H as an interstitial at the interface of TiN(001) on In0.5Ga0.5As(001), 1.44×10¹⁴ per cm²
functional: r²SCAN
remark: the contact is strongly strained; an idealized interface; this method failed its lab check on Si and Ge
segregation energy from bulk In0.5Ga0.5As: -1.65 eV
segregation energy from bulk TiN: -2.51 eV
partition energy in TiN relative to In0.5Ga0.5As: 0.85 eV

Nb on H-terminated diamond(111)
functional: r²SCAN
areal energy density of the interface: 1.18 J m-2